| Compound | Case | Method | Remark | Result |
|---|---|---|---|---|
| rocksalt magnesium monoxide | Vac$_\text{Mg}$–Ga$_\text{Mg}$ pair, lowest formation energy configuration for each q | HSEsol | the supercell may bias an open shell's anisotropy; not checked against measurements | lowest (most negative or least positive) strain derivative of the formation energy among defect orientations, (001) biaxial tension, q = 0 -17 meV/%; largest (most positive or least negative) strain derivative of the formation energy among defect orientations, (001) biaxial tension, q = 0 25 meV/%; strain derivative of the defect formation energy for uniaxial stress along [110] (tensile strain positive), charge state 0, minimum over defect orientations -8 meV/%; highest slope of formation energy vs. tensile strain among defect orientations, uniaxial stress along [110], charge 0 26 meV/% |
| the reaction HI* → H* + I* on Mo(110) precovered with 10.7 F per nm² | 1.12 nm² cell | optB88-vdW//rev-vdW-DF2 | not checked against measurements; an adsorbed state may be short-lived; the layer rearranges into a higher form than its reference, and a lower one may exist; the layer has a lower arrangement that the search missed | energy of reaction with all species adsorbed separately -2.11 eV |
| alpha-quartz germanium(IV) oxide | P$_\text{Ge}$–Hf$_\text{Ge}$ pair, charge +1, C1 symmetry, local vibrational mode: the highest of 9, mainly a stretch of O-P | DFT (r2SCAN) | - | normalized kinetic energy distribution (KED) weight in the mode for a neighboring O atom 1.52 Å away from the defect's P 0.48; proportion of the vibrational mode's kinetic energy localised on the phosphorus of the defect 0.34; normalized kinetic energy distribution (KED) weight in the mode for a neighboring O atom 1.53 Å away from the defect's P 0.10; angle between the c axis and the displacement of the defect P atom 64 degrees |
| outward migration of atomic boron at the silicon-terminated (021) surface of ZrSi$_{2}$ | b > a > c, B at 1.6 atoms nm⁻², initial state the most stable site ≤ 2.58 Å deep, final state the most stable surface site | rev-vdW-DF2 | not checked against measurements; metastable, as a structure with a displaced host atom lies lower; the saddle leads to a state with a displaced host atom | overall activation energy (no ZPE) 0.39 eV; change in the energy barrier on including zero-point energy -0.02 eV; attempt frequency at 300 °C 6.9e+12 s⁻¹ |